First-principles data

formula, space group, theory, result
orthorhombic AlBaMg4, Pmma, DFT (r2SCAN), nearest-neighbour Mg–Al distance 2.75 Å; nearest-neighbour Ba–Al distance 3.43 Å
tetragonal As4BaCu6, I4/mmm, DFT (r2SCAN), nearest-neighbour Cu–As distance 2.41 Å; nearest-neighbour Ba–As distance 3.42 Å
orthorhombic ordered Cs0.5K0.5C, Pnma, DFT (r2SCAN), first-neighbor distance r(C–C) 1.26 Å; nearest-neighbour K–C distance 2.98 Å; nearest-neighbour Cs–C distance 3.36 Å
orthorhombic AuLaPd, Cmcm, DFT (r2SCAN), first-neighbor distance r(Pd–Pd) 2.71 Å; nearest-neighbour Pd–Au distance 2.79 Å; nearest-neighbour La–Pd distance 3.01 Å
hexagonal LaPdSb, P63/mmc, r2SCAN+rVV10, nearest-neighbour Pd–Sb distance 2.66 Å; nearest-neighbour La–Pd distance 3.30 Å; nearest-neighbour La–Sb distance 3.32 Å
Sr4CaAg2, P21/m, DFT (r2SCAN), nearest-neighbour Ca–Ag distance 3.07 Å; nearest-neighbour Sr–Ag distance 3.29 Å
tetragonal TiVZn2, P4/mmm, DFT (r2SCAN), nearest-neighbour Ti–V distance 2.71 Å; first-neighbor distance r(Zn–Zn) 2.71 Å
rhombohedral HoRbSe2, R-3m, r2SCAN+rVV10, nearest-neighbour Ho–Se distance 2.86 Å; nearest-neighbour Rb–Se distance 3.40 Å
monoclinic CFe2P2Y2, C2/m, DFT (r2SCAN), nearest-neighbour Fe–C distance 1.80 Å; nearest-neighbour Fe–P distance 2.24 Å; nearest-neighbour Y–C distance 2.54 Å
orthorhombic Cs2LiSe4V, Fddd, r2SCAN+rVV10, nearest-neighbour V–Se distance 2.28 Å; nearest-neighbour Li–Se distance 2.50 Å; nearest-neighbour Cs–Se distance 3.60 Å
rhombohedral ordered HfGa0.5Al1.5, R-3m, DFT (r2SCAN), nearest-neighbour Ga–Al distance 2.61 Å; nearest-neighbour Hf–Al distance 3.06 Å
orthorhombic Ga3Pt2Rh3, Immm, DFT (r2SCAN), nearest-neighbour Pt–Ga distance 2.50 Å; nearest-neighbour Rh–Ga distance 2.54 Å
KZnAsSe3, P21/m, r2SCAN+rVV10, nearest-neighbour As–Se distance 2.41 Å; nearest-neighbour Zn–Se distance 2.46 Å; nearest-neighbour K–Se distance 3.31 Å
monoclinic AlCr3Li4O8, P2/m, r2SCAN+U, nearest-neighbour Al–O distance 1.91 Å; nearest-neighbour Cr–O distance 1.99 Å; nearest-neighbour Li–O distance 2.09 Å
LiCuRhF6, C2/c, r2SCAN+U, nearest-neighbour Cu–F distance 1.92 Å; nearest-neighbour Li–F distance 1.95 Å; nearest-neighbour Rh–F distance 1.96 Å
Cs3Y2PuSe6, C2/m, r2SCAN+rVV10, nearest-neighbour Y–Se distance 2.89 Å; nearest-neighbour Pu–Se distance 2.94 Å; nearest-neighbour Cs–Se distance 3.55 Å
orthorhombic CoNTi3, Cmcm, DFT (r2SCAN), nearest-neighbour Ti–N distance 2.08 Å; nearest-neighbour Ti–Co distance 2.46 Å
trigonal Br6HgPaSr, P-31c, r2SCAN+rVV10, nearest-neighbour Pa–Br distance 2.81 Å; nearest-neighbour Sr–Br distance 3.05 Å; nearest-neighbour Hg–Br distance 3.50 Å
VNi12Si3, P4/mmm, DFT (r2SCAN), nearest-neighbour Ni–Si distance 2.43 Å; first-neighbor distance r(Ni–Ni) 2.45 Å; nearest-neighbour V–Ni distance 2.46 Å
triclinic C28H18Eu2N4O16S2, P-1, r2SCAN+rVV10, nearest-neighbour H–O distance 0.98 Å; nearest-neighbour N–H distance 1.03 Å; nearest-neighbour H–C distance 1.08 Å; nearest-neighbour C–O distance 1.26 Å; nearest-neighbour N–C distance 1.32 Å; first-neighbor distance r(C–C) 1.37 Å
tetragonal Cl5Fr2Pd, P4/mmm, r2SCAN+rVV10, nearest-neighbour Pd–Cl distance 2.34 Å; nearest-neighbour Fr–Cl distance 3.62 Å
orthorhombic Co5RuSc6, Immm, DFT (r2SCAN), nearest-neighbour Sc–Co distance 2.72 Å; nearest-neighbour Sc–Ru distance 2.73 Å
CaSc2Ga6, Immm, DFT (r2SCAN), first-neighbor distance r(Ga–Ga) 2.49 Å; nearest-neighbour Sc–Ga distance 2.71 Å; nearest-neighbour Ca–Ga distance 3.07 Å
V2W5Cr, Pbam, DFT (r2SCAN), nearest-neighbour W–Cr distance 2.62 Å; nearest-neighbour V–W distance 2.66 Å
cubic Ga2LiPt, Fm-3m, DFT (r2SCAN), nearest-neighbour Li–Ga distance 2.64 Å; nearest-neighbour Pt–Ga distance 2.64 Å
monoclinic Br2CdClK, P21/m, r2SCAN+rVV10, nearest-neighbour Cd–Cl distance 2.50 Å; nearest-neighbour Cd–Br distance 2.78 Å; nearest-neighbour K–Cl distance 3.01 Å
tetragonal AuBi4Pt3Sr2, P-4m2, r2SCAN+rVV10, nearest-neighbour Pt–Bi distance 2.68 Å; nearest-neighbour Au–Bi distance 2.82 Å; nearest-neighbour Sr–Pt distance 3.54 Å
cubic GePV6, Pm-3, DFT (r2SCAN), first-neighbor distance r(V–V) 2.26 Å; nearest-neighbour V–P distance 2.59 Å; nearest-neighbour V–Ge distance 2.63 Å
Fe5Pt6Al, Cmmm, DFT (r2SCAN), first-neighbor distance r(Fe–Fe) 2.61 Å; nearest-neighbour Pt–Al distance 2.61 Å; nearest-neighbour Fe–Pt distance 2.62 Å
Ca4CeNp3N8, R-3m, DFT (r2SCAN), nearest-neighbour Np–N distance 2.37 Å; nearest-neighbour Ce–N distance 2.43 Å; nearest-neighbour Ca–N distance 2.55 Å
tetragonal AuCa5Pb4, P4/mmm, DFT (r2SCAN), nearest-neighbour Ca–Au distance 3.13 Å; nearest-neighbour Ca–Pb distance 3.38 Å
Ca2AuGa7, P4mm, DFT (r2SCAN), first-neighbor distance r(Ga–Ga) 2.47 Å; nearest-neighbour Au–Ga distance 2.51 Å; nearest-neighbour Ca–Ga distance 3.20 Å; nearest-neighbour Ca–Au distance 3.21 Å